First-principles data

[GGA-PBEsol] GaAlSb2 [P-4m2]: energy relative to the Cm structure = -5.48 meV/atom
[r²SCAN] zinc-blende SiC: energy relative to the Cm structure = -831.7 meV/atom
[GGA-PBE] InAlN2 [Pna2_1]: energy relative to the Cm structure = -61.58 meV/atom
[SevenNet-l3i5 (machine-learned potential)] MgZnO2 [R-3m]: energy relative to the Cm structure = 36.39 meV/atom
[r2SCAN+rVV10] zinc-blende SiGe [F-43m] (remark: doubtful: it includes the strain energy of another functional's geometry): energy relative to the Cm structure = 9.33 meV/atom
[GGA-PBEsol] SnGe [P63mc] (remark: doubtful: it includes the strain energy of another functional's geometry): energy relative to the Cm structure = -35.85 meV/atom
[GGA-PBEsol] CuPt-ordered InGaSb2: energy relative to the Cm structure = -78.51 meV/atom
[GGA-PBE] orthorhombic perovskite LaYO3, Pnma symmetry before optimization: energy relative to the Cm structure = -23.92 meV/atom
[revTPSS] Cd2SeTe [P3m1] (remark: doubtful: it includes the strain energy of another functional's geometry): energy relative to the Cm structure = 2.52 meV/atom
[DFT-LDA] ilmenite CdSnO3 [R-3] (remark: doubtful: it includes the strain energy of another functional's geometry): energy relative to the Cm structure = -114.2 meV/atom
[r²SCAN] SiSn [P63mc]: energy relative to the Cm structure = 30.36 meV/atom
[GGA-PBE] B2 CoAl (remark: doubtful: it includes the strain energy of another functional's geometry): energy relative to the Cm structure = -229.8 meV/atom
[r²SCAN] SiO2 [P6_222] (remark: doubtful: it includes the strain energy of another functional's geometry): energy relative to the Cm structure = -10.72 meV/atom
[PET-OMat-S (machine-learned potential)] CdMnS2 [R3m] (remark: not the ground state): energy relative to the Cm structure = 12.94 meV/atom
[r²SCAN] Ta2O5 [Cmmm]: energy relative to the Cm structure = -43.84 meV/atom
[DFT-LDA] VNbO4 [Cmmm] (remark: doubtful: it includes the strain energy of another functional's geometry): energy relative to the Cm structure = -40.90 meV/atom
[SCAN] CuZr [R-3m] (remark: doubtful: it includes the strain energy of another functional's geometry): energy relative to the Cm structure = 387.2 meV/atom
[DFT-LDA] TiVO4 [I-4m2] (remark: doubtful: it includes the strain energy of another functional's geometry): energy relative to the Cm structure = 8.83 meV/atom
[Stillinger-Weber (force field)] wurtzite ZnS [P6_3mc], B4-type starting model: energy relative to the Cm structure = -0.01 meV/atom
[PET-OMat-S (machine-learned potential)] Al2PAs [P-4m2]: energy relative to the Cm structure = -0.09 meV/atom
[SevenNet-l3i5 (machine-learned potential)] InGaSe2 [P4/ncc] (remark: doubtful: it includes the strain energy of another functional's geometry): energy relative to the Cm structure = 10.70 meV/atom
[PBE+D3(BJ)] AuIn [R-3m] (remark: doubtful: it includes the strain energy of another functional's geometry): energy relative to the Cm structure = -51.79 meV/atom
[AM05] CuAu-ordered GaAlAs2 [P-4m2]: energy relative to the Cm structure = -5.67 meV/atom
[MACE-MPA-0 (machine-learned potential)] Sr4MgTi3O10 [I4/mmm]: energy relative to the Cm structure = 111.5 meV/atom